Computed values

r2SCAN predicts that tetragonal SrLaGaO4 (space group I4mm, tetragonal) has a magnetic moment of 0.00 μB/atom. r2SCAN predicts that orthorhombic Li2ZnGe3 (space group Pmn21, orthorhombic) has a magnetic moment of 0.00 μB/atom. r2SCAN predicts that Tl2Be3S4 (space group C222) has a magnetic moment of 0.00 μB/atom. r2SCAN gives trigonal PdAuSb2 (space group P-3m1, trigonal) a magnetic moment of 0.00 μB/atom. r2SCAN+rVV10 predicts that NiAs-type CrTe (space group P63/mmc) has a magnetic moment of 2.00 μB/atom. In the lab, it shows a saturation moment per atom of 1.25 μB. HSE06 gives monoclinic Mg7H12F2 (space group C2/m, monoclinic) a magnetic moment of 0.00 μB/atom. r2SCAN predicts that monoclinic NaRh2NbO6 (space group C2/m, monoclinic) has a magnetic moment of 0.00 μB/atom. r2SCAN+rVV10 gives monoclinic CsSbS2 (space group C2/c, monoclinic) a magnetic moment of 0.00 μB/atom. r2SCAN predicts that Lu2Mg2Ru (space group I4/mmm) has a magnetic moment of 0.00 μB/atom. r2SCAN+rVV10 gives triclinic InGaAl3As5 (space group P1, triclinic) a magnetic moment of 0.00 μB/atom. r2SCAN gives orthorhombic MnFe4CoSi2 (space group Pmm2, orthorhombic) a magnetic moment of 0.00 μB/atom. r2SCAN predicts that tetragonal Cu5AuS4 (space group P-4, tetragonal) has a magnetic moment of 0.00 μB/atom. r2SCAN gives tetragonal Y8Ge5C2 (space group I-4, tetragonal) a magnetic moment of 0.00 μB/atom. HSE06 gives Hg3W7As2S12 (space group P1) a magnetic moment of 0.00 μB/atom. r2SCAN predicts that tetragonal LiMg2Ga2 (space group P4/mbm, tetragonal) has a magnetic moment of 0.00 μB/atom. r2SCAN predicts that tetragonal LaMg2Ga2 (space group I4/mmm, tetragonal) has a magnetic moment of 0.00 μB/atom. r2SCAN predicts that trigonal Li4PdF2 (space group P3m1, trigonal) has a magnetic moment of 0.00 μB/atom. r2SCAN+D4 gives w-BN (space group P63mc, hexagonal) a magnetic moment of 0.00 μB/atom. r2SCAN gives trigonal KPtC6Sb2 (space group P3m1, trigonal) a magnetic moment of 0.00 μB/atom. r2SCAN predicts that tetragonal CuAlCl4 (space group I-4, tetragonal) has a magnetic moment of 0.00 μB/atom. r2SCAN+rVV10 predicts that trigonal HgNbO3 (space group P-3, trigonal) has a magnetic moment of 0.00 μB/atom. r2SCAN predicts that monoclinic K2CdSnS4 (space group Pc, monoclinic) has a magnetic moment of 0.00 μB/atom. HSE06 predicts that orthorhombic Ga2SbSeBr (space group Pmn21, orthorhombic) has a magnetic moment of 0.00 μB/atom. r2SCAN+rVV10 predicts that monoclinic CsCa(N3)Cl2 (space group P2/m, monoclinic) has a magnetic moment of 0.00 μB/atom. r2SCAN+rVV10 predicts that rhombohedral ScGaSb2O6 (space group R3, rhombohedral) has a magnetic moment of 0.00 μB/atom. r2SCAN predicts that tetragonal Na3Ra5Pt (space group I4mm, tetragonal) has a magnetic moment of 0.00 μB/atom. PBEsol predicts that tetragonal ThPa3Co4Sn4 (space group I-42m, tetragonal) has a magnetic moment of 0.00 μB/atom. r2SCAN+rVV10 predicts that cubic La4Sb3 (space group I-43d, cubic) has a magnetic moment of 0.00 μB/atom. r2SCAN predicts that rhombohedral Pt4In4Al (space group R-3m, rhombohedral) has a magnetic moment of 0.00 μB/atom. rev-vdW-DF2 gives SbSF (space group Pnma) a magnetic moment of 0.00 μB/atom. r2SCAN+rVV10 gives cubic Na6BaCl8 (space group Fm-3m, cubic) a magnetic moment of 0.00 μB/atom. r2SCAN+rVV10 gives triclinic Hg3OCl (space group P-1, triclinic) a magnetic moment of 0.00 μB/atom.